Computed values

- gas-phase reaction PMe2(OiPr) → PMe2 + OiPr: ωB97M(2)//PBE0-D3(BJ) (remark: not checked against measurements) bond dissociation energy at 298 K (as an enthalpy) 367.1 kJ/mol